RhNi3 [Pm-3m], (111) surface, 8.2 Å film by HSEsol (remark: doubtful: it includes the strain energy of another functional's geometry) => surface energy 1.52 J/m2
Hf3C2(11-20) surface [R-3m, no. 166], 9.8 Å film by MS-PBEl (remark: doubtful: it includes the strain energy of another functional's geometry) => surface energy 2.86 J/m2